Simulation summary

| formula | symmetry | method | Re(ε) at 633 nm | imaginary dielectric function ε2(633 nm) |
|---|---|---|---|---|
| cubic HfPtCuZn | No. 216 | DFT-r2SCAN | -6.1 | 9.4 |
| tetragonal Pd3Si | No. 82 | DFT-r2SCAN | -5.3 | 16 |
| tetragonal Ba2Au4InAl3 | No. 115 | DFT-r2SCAN | -13 | 18 |
| tetragonal SrCa2YRh | No. 123 | DFT-r2SCAN | -3.4 | 11 |
| hexagonal Y3Sc | No. 194 | DFT-r2SCAN | -0.02 | 20 |
| Ca2RhSn2 | C2/m | DFT-r2SCAN | -0.08 | 14 |
| tetragonal Ba2PdAu3Sb4 | No. 115 | r²SCAN+rVV10 | 3.3 | 12 |
| hexagonal ZrMnSn | No. 194 | DFT-r2SCAN | 4.3 | 18 |
| monoclinic Nb2SiTe4 | No. 10 | r²SCAN+rVV10 | 14 | 11 |
| hexagonal Zr6CoP2 | No. 189 | DFT-r2SCAN | -0.50 | 20 |
| Zr3Pt2In3 | P-62m | DFT-r2SCAN | -1.8 | 24 |
| tetragonal Ba2Sc2Ge2O | No. 139 | r²SCAN+rVV10 | 4.9 | 10 |